formula & symmetry & system & method & remark & result \\
\hline
amorphous In-Ga-Zn-O (In:Ga:Zn = 3:1:1) & - & O atom (of a hydroxyl; neighbours In at 2.20 Å (which has 6 O), In at 2.24 Å (6 O); H at 0.970 Å; 0.97 Å from the defect) at interstitial H (charge -1; as a hydroxyl; nearest metals In at 2.6 Å, In at 2.6 Å, In at 3.2 Å, Ga at 3.3 Å and Zn at 3.7 Å) & DFT (r2SCAN) & such values missed their lab check; a learned potential made the glass; metals trap two of the electrons, and in HSE06 such forms are almost never as stable as charge +1; the sign means little, as η is near 1 & quadrupole coupling C_Q of ¹⁷O -6.53 MHz; field-gradient asymmetry η 0.87 \\
gaseous As(vinyl)2⁻ & - & singlet, anion of: divinylarsenic & ωB97X-D3(BJ) & - & As-C distance (center to ligand) 1.918 Å; C-As-C angle 96 degrees \\
a-In-Ga-O (cation ratio In:Ga = 1:1) & - & O atom (bonded to 2 In and 1 Ga at 1.82 to 2.14 Å), defect-free, quenched sample 2 & LAK on r2SCAN geometries & such values missed their lab check; a learned potential made the glass & quadrupole coupling C_Q of ¹⁷O 5.40 MHz \\
reaction CH2C(C)CH2* → CH2C(C)CH* + H* on Al-terminated RuAl(100) precovered with 1.9 tmm per nm² & - & 1.07 nm² cell, tmm: trimethylenemethane & r2SCAN+rVV10//rev-vdW-DF2 & the same calculation in rev-vdW-DF2 missed its lab check on clean surfaces' barriers & activation barrier from the adsorbed reactant 1.89 eV; reverse activation barrier from the separately adsorbed products 0.30 eV; energy of the transition state less that on the clean surface, both relative to the gas 0.00 eV \\
C overlayer of adatoms on Si-terminated NiSi₂(111) & - & 1.15 nm² cell & RPBE//rev-vdW-DF2 & not checked against measurements; the surface itself rearranges; may be far too high, as forms that rebuild the surface were set aside & mean formation energy per adsorbate (7.8 per nm², against CH4(g) and H2(g)) 2.77 eV \\
W(110) (clean surface) & - & reaction Ru(EtCp)2 → C14H17Ru* + H* (by C-H scission; Ru(EtCp)2 = bis(ethylcyclopentadienyl)ruthenium) at a full inhibitor layer of trimethoxy(propyl)silane (bound by Si(nPr)(OMe)3 → SiC5H13O2* + CH2O* + ½ H2; 2.0 per nm²), less one molecule per cell,, 1.48 nm² cell, gas at 10 Pa & transition-state theory on r2SCAN+rVV10 & not checked against measurements; the reference layer relaxed to a lower form; with estimated vibrations & Arrhenius activation energy of the reaction from the adsorbed state (250 °C) 0.33 eV; log10 of the prefactor of the reaction from the adsorbed state in s⁻¹ (250 °C) 13.1; log10 of the rate constant of the reaction from the adsorbed state in s⁻¹ (250 °C) 10.0; log10 of the reverse rate constant in s⁻¹ (250 °C) 2.6; log10 of the reaction probability per collision (250 °C) 0.0 \\
AlN (wurtzite), Mg content 16.7% and Si content 16.7% of cation sites & - & stress-free, one quasi-random Al32Mg8Si8N48 cell, uniform polarization reversal through the layered hexagonal structure & DFT (r2SCAN) & the same calculation in r2SCAN+rVV10 missed its lab check; real films switch at far lower fields & intrinsic coercive field from the path's steepest slope (forward) 34.7 MV/cm; intrinsic coercive field from the path's steepest slope (backward) 33.9 MV/cm \\
clean α-Al₂O₃(0001) surface & - & C atom (bonded to H and 2 C; one of 5 alike) of intact adsorbed benzene, coverage 0.73 per nm² & HSE06 ΔSCF on r2SCAN+rVV10 geometries & not checked against measurements & core-level C 1s binding-energy shift (relative to C bonded to H and 2 C in gaseous C6H6) 0.12 eV \\
W substituting for Si at the Σ11 (113)[1-10] symmetric tilt grain boundary in fluorite CoSi2 & - & substituting on the most compressed Si site, one solute atom per 0.94 nm² & DFT (r2SCAN) & not checked against measurements; the solute relaxes over 1 Å off that site & segregation energy from a substitutional site in bulk CoSi2 (negative if bound) 0.52 eV \\
reaction MoCp(CO)2(NO)* → MoCp(CO)(NO)* + CO* on Mo(110) precovered with 11.4 O per nm² & - & 1.75 nm² cell & optB88-vdW//rev-vdW-DF2 & the same calculation in rev-vdW-DF2 missed its lab check on clean surfaces' barriers; the layer has a lower arrangement that the search missed; the barrier may be too high, as the path starts above the reactants' lowest state; the layer rearranges into a higher form than its reference, and a lower one may exist & energy of the transition state relative to the gas-phase reactant -1.79 eV \\
decomposition of adsorbed CH₃C(C)CH to adsorbed CH₃CCH and adsorbed atomic carbon on Al/Co-terminated CoAl(110) & - & - & harmonic transition-state theory on r2SCAN+rVV10//rev-vdW-DF2 & the same calculation in rev-vdW-DF2 missed its lab check on barriers; the slab's lower magnetic state isn't used & log10 of the forward rate constant in s⁻¹ (200 °C) 7.0; log10 of the forward rate constant in s⁻¹ (300 °C) 8.0; log10 of the forward rate constant in s⁻¹ (400 °C) 8.8; log10 of the backward rate constant in s⁻¹ (300 °C, per site at unit coverages) 1.5 \\
amorphous Si₂N₂O with surface NH₂ (1.7 nm⁻²), OH (3.4 nm⁻²) and NH (3.4 nm⁻²) & - & band of the symmetric Si-N stretch of NH bonded to two Si (one mode per cell), 1.2 nm² cell & rev-vdW-DF2 & such values missed their lab check in r2SCAN+rVV10; one small patch, and a learned potential made the glass; less sure, as it couples to atoms that were held & harmonic wavenumber 781 cm-1 \\
MeCN adsorbed on α-cristobalite SiO2(101) with 4.9 single silanols per nm² & - & coverage 0.61 per nm², intact & r2SCAN+rVV10 & - & deformation energy of the surface 0.17 eV; deformation energy of the adsorbate 0.00 eV; interaction energy of the deformed adsorbate and surface -0.87 eV; nonlocal dispersion term of the adsorption energy -0.17 eV; zero-point energy change on adsorption 0.04 eV; highest harmonic wavenumber of the adsorbate 3125 cm-1 \\
AlN (wurtzite), Zn content 16.7% and V content 8.33% of cation sites & - & stress-free, one quasi-random Al36Zn8V4N48 cell & DFT-PBEsol & the gap is narrow, which makes responses unsure & longitudinal sound speed along c at open circuit 9.36 km/s \\
AlF₃/α-AlF₃(01-12) with one AlF₃ unit added & - & reaction Al(HCOO)2* + F* + HCOOH(g) → Al(HCOO)3* + HF(g) at the added Al atom (originally bonded to 5 F), 1.92 nm² cell & HSE06-D3(BJ)//r2SCAN+rVV10 & not checked against measurements; a state may be metastable & reaction energy of the ligand's uptake 0.32 eV \\
Sn_6 on bare Si(100)-p(2×2) with tilted (buckled) dimers & - & lowest form found, unreacted with the surface & DFT-PBEsol & the same calculation in r2SCAN+rVV10 missed its lab check; a larger cell may hold a lower, longer shape; the program warned about an electronic state; the flat form isn't level & binding energy per atom against free atoms (positive if bound) 3.87 eV \\
gas-phase dissociative ionization e⁻ + ZnCpEt → ZnCp⁺ + C2H5 + 2 e⁻ & - & - & B2GP-PLYP-D3(BJ)//ωB97X-D3(BJ) & not checked against measurements & thermochemical threshold energy at 0 K 10.28 eV \\
β-copper(II) selenide & - & r2SCAN structure, axes a < b < c & HSE06 + Boltzmann transport with a constant relaxation time & the same calculation in r2SCAN missed its lab check on Hall coefficients for a constant mean free path; a component's sign depends on the scattering that is assumed; so anisotropic that a polycrystal's value can lie far from the mean & ordinary weak-field Hall coefficient at 295 K (negative if electron-like) (field along a) 0.141 ×10⁻¹⁰ m³/C; ordinary weak-field Hall coefficient at 295 K (negative if electron-like) (field along b) 6.18 ×10⁻¹⁰ m³/C; ordinary weak-field Hall coefficient at 295 K (negative if electron-like) (field along c) 7.39 ×10⁻¹⁰ m³/C; ordinary weak-field Hall coefficient at 295 K (negative if electron-like) (averaged over directions) 4.57 ×10⁻¹⁰ m³/C \\
face-centered cubic lead & - & - & r2SCAN with spin–orbit coupling & not checked against measurements; the lattice has imaginary phonons at 295 K in one or more functionals & Fermi surface area summed over both spins 35.4 Å⁻²; mean Fermi velocity 13.4 ×10⁵ m/s; density of states at the Fermi level 0.526 states/(eV atom) \\
aqueous half-reaction [TiCl(H2O)5]³⁺ + e⁻ ⇌ [TiCl(H2O)5]²⁺ & - & - & ωB97M-V/SMD//B3LYP-D4 with no outer waters and a literature proton hydration energy & this method missed its lab check; the method's mean absolute error on like measurements is 0.49 V & standard reduction potential vs SHE 2.25 V \\
first transition state in the aqueous cleavage of the Si-C bond of Si(OH)3-CH2CH2SiH3 (a cluster model of SiC or SiCO) by OH⁻ & - & 3 further explicit waters, etchant at 1 mol/L, associative path; at this point: Si-O forms & B3LYP-D4/C-PCM & - & Si-C distance (bond to the leaving group) 1.880 Å; magnitude of the imaginary frequency 192 cm-1; Si-O distance (forming bond) 2.323 Å; angle between the forming bond and the bond to the leaving group 85 degrees \\
baddeleyite-type hafnium oxide & - & Snᵢ diffusion, path: the lowest for long-range travel along one line, charge 0 & hybrid DFT (HSE06) & not checked against measurements & lowest principal value of the saddle's elastic dipole less the ground state's orientation average (positive if it expands the crystal) 4.1 eV; middle principal value of the saddle's elastic dipole less the ground state's orientation average (positive if it expands the crystal) 12.5 eV; highest principal value of the saddle's elastic dipole less the ground state's orientation average (positive if it expands the crystal) 19.8 eV \\
cubic Au (gold) & Fm-3m & free-standing 0.57 nm diameter [100] nanowire, 6 atoms per repeat & PBEsol on rescaled r2SCAN geometries & partly reconstructed from the ideal cut & density of states at the Fermi level 0.220 states/(eV atom) \\
reaction Ru(CH2CHCHCH2)(PhEt)* → Ru(PhEt)* + CH2CHCHCH2* on Ru(0001) precovered with 10.1 H per nm² & - & 1.59 nm² cell, PhEt: ethylbenzene & optB88-vdW//rev-vdW-DF2 & the same calculation in rev-vdW-DF2 missed its lab check on clean surfaces' barriers; the barrier may be far too high, as the path may not begin at the reactant's lowest pose; the search may have missed a lower arrangement of the layer; the saddle is mainly another motion than the bond's breaking & activation barrier from the adsorbed reactant 1.50 eV; energy of the transition state relative to the gas-phase reactant -1.25 eV; energy of the transition state less that on the clean surface, both relative to the gas 1.41 eV \\